Simulation summary

formula, space group, theory, remark, result
"InAs/GaInAs2 (cation first, ε = +0% in GaInAs2)", -, GGA-PBEsol, -, size of the barrier's strain 3.51 %
10^20.6 cm⁻³ Nb-doped MoTe2 from growth at 800 °C and anion share 0.6, -, VASP (PBEsol with hybrid band edges), an upper limit, log10 of the compensating charge per cm³ 12
Cs2LiScBr6, P-3m1, HSE, -, calculated least direct gap 4.45 eV
U2SbAs3, "P-4m2, #115", r²SCAN, -, volume 23 Å³/atom
Li2MoN2, P63/mmc, "PET-OMat, on slabs that it relaxed and DFT didn't", -, "mean surface energy of the equilibrium shape, from slabs that a learned potential alone relaxed 0.19 J/m²; share of the equilibrium shape on its main form of face, from slabs that a learned potential alone relaxed 91 %; flatness of the equilibrium shape, from slabs that a learned potential alone relaxed 18.12; elongation of the equilibrium shape, from slabs that a learned potential alone relaxed 1; sphericity of the equilibrium shape, from slabs that a learned potential alone relaxed 0.32"
MgAl2S4, "C2221, #20", GGA-PBEsol, -, formation energy -1.1 eV/atom
Rh2PdPt, "R3m, #160", r²SCAN, the magnetic order is undecided, magnetic moment 0.0 μB/atom
Hg in a 400 nm Ga17In19N36 layer doped at 1 × 10¹⁸ cm⁻³, -, drift-diffusion with HSE06 capture coefficients and PBE+U band edges corrected to HSE06, -, open-circuit voltage 1.18 V
PbZnF6, "R-3, #148", HSE, -, calculated least direct gap 4.13 eV
Ra7Ba25O32, "Pm-3m, #221", r²SCAN, -, "electronic permittivity 3.89; lowest optical vibration at Γ 49 cm⁻¹; highest vibration at Γ, with the longitudinal shift 407 cm⁻¹"
Al13Ga18In5N36:Hg, -, VASP (PBE+U), -, barrier to hole capture 0.371 eV; DLTS peak temperature 497 K; luminescence energy 2.03 eV
ZrNbC2, "R-3m, #166", r²SCAN, -, volume 12 Å³/atom
NC-Si-O-Si(O)(O)-OH dimer structure, -, "VASP (PBE, half hole)", -, O 1s shift -0.41 eV; Si 2p shift of the right atom 3.35 eV
FeBe4Al, "F-43m, #216", r²SCAN, -, formation energy -0.2 eV/atom
BaLa2O2F4, "I4/mmm, #139", r2SCAN+rVV10, -, volume 17 Å³/atom
Li8HgCd3Cl16, "Pm, #6", HSE, -, calculated band gap 3.8 eV
NdTe2Se, Cmcm, rev-vdW-DF2, 4f levels left out, calculated band gap 0.0 eV
Mo2ReSi6, "I4/mmm, #139", r²SCAN, -, volume 13 Å³/atom
KLiBi2O6, "R3, #146", HSE06+D3, -, calculated least direct gap 1.15 eV; density 7.21 g/cm³; energy above competing phases 115 meV/atom
10 µm wurtzite AlGa3N4 layer with a doping concentration of 1×10¹⁶ cm⁻³, -, Band-to-band tunnelling model with HSE06 gap and PBE momentum matrix elements, -, log10 of the tunnelling current at breakdown -15.7 A/cm²
SmPaO4, "P4/mmm, #123", r²SCAN, 4f levels left out, calculated least direct gap 2.95 eV
MgPtAl, "P4/nmm, #129", r²SCAN, -, calculated band gap 0.0 eV
V7Pt, I4/mmm, GGA-PBE, -, volume 14 Å³/atom
ScZrOs2 (110) surface, "Fm-3m, #225", r²SCAN, -, work function 4.3 eV
−0.2% strained [Ni(NH2-pyz)Pd(CN)4], -, r2SCAN-D4, -, binding of SO2 65.6 kJ/mol; density 1.63 g/cm³; largest sphere that passes 3.9 Å; empty share of the volume 48.1 %
CsAc2Te3 (0001) surface, "P-3m1, #164", r²SCAN, -, surface energy 0.3 J/m2
"Si: the Si(001) surface with 1 Cl, 1 F and 2 H added, structure 5239c7", -, r²SCAN, -, energy from the start 0.05 eV
cubic BaZrO3, "Pm-3m, #221", "r2SCAN, with faces that PET-OMat relaxed and DFT didn't", -, "formation energy of a 5 nm particle, from slabs that a learned potential alone relaxed -3.473 eV per atom"
zircon-type HfSiO4 (110) surface, -, r2SCAN+rVV10, -, surface energy 1.7 J/m2
Be(OH)2, "P-4m2, #115", HSE, -, calculated band gap 6.7 eV
SrIn2Bi2, "P63/mmc, #194", r2SCAN+rVV10, -, density 6.87 g/cm³; energy above competing phases -15 meV/atom; cohesive energy 2.94 eV/atom; states at Fermi level 0.03 per eV per atom
threefold-coordinated oxygen vacancy adjacent to Al and Mg in polar HfO2 at Δμ(O) = −2 eV, -, "Our DFT code (r2SCAN, Freysoldt)", Fermi level 2 eV below the conduction edge, formation energy 1.68 eV